DFT results

Task: estimate the r²SCAN on r²SCAN+rVV10 geometries result for a free-standing (001) film of 6 cation layers cut from monoclinic (P21/c) ZrO2 (2×1 cell, bare, doped with 1 Al for Zr and 1 interstitial H per 54 Å² cell, dopants in the second cation layer) (remark: the same calculation in r2SCAN+rVV10 missed its lab check).
Answer: ΔE_seg vs. mid-slab site (< 0 if segregation is favored) -0.835 eV per Al